Calculated properties

compound & space group & system & functional & remark & result \\
\hline
InGaZnO4 & P2/m & Ga on Zn's site next to a vacancy of In, Ga and Zn ordered in rows, charge -1, spin 1/2, on the In site with 6 O at a mean 2.19 Å, about Cs symmetry, nucleus: Ga with 5 O at 1.87 to 2.17 Å, 3.7 Å from the atom with the most spin, mean of 2 alike & PBEsol on HSE06 geometries & - & nuclear quadrupole coupling constant (NQCC) of gallium-69 7.98 MHz; Voronoi spin population of the atom 0.000 electrons \\
sapphire (aluminum(III) oxide) & - & C atom occupying an O lattice site next to a N atom occupying an O lattice site, net charge +1, spin quantum number 1, approx. C1 local symmetry & DD-PBE0 on HSE06 geometries & such values missed their lab check; the ground state is unsure; not corrected for spin contamination; values under 150 MHz may be the supercell's & D$_{SS}$ 14247 MHz; magnitude of the spin-spin contribution to the fine-structure parameter E 82 MHz \\